First-principles data

K2TaNbO6 (space group Pmm2) by DFT (PBE) -> unit cell dimension a 4.012 Å, b lattice parameter 8.025 Å, lattice parameter c 4.106 Å, volumetric mass density 5.627 g cm⁻³